Computed values

DD-PBE0 on HSE06 geometries predicts that S on O's site next to Y on Hf's site in monoclinic HfO2 in P21/c (charge 0, spin 1/2, on the O site with 3 Hf at a mean 2.08 Å, about C1 symmetry, nucleus: Hf with 6 O at 2.05 to 2.24 Å and 1 S at 2.44 Å, 2.44 Å from the atom with the most spin) (remark: this charge is never the stable one) has a Voronoi atomic spin population ρ of 0.011 electrons.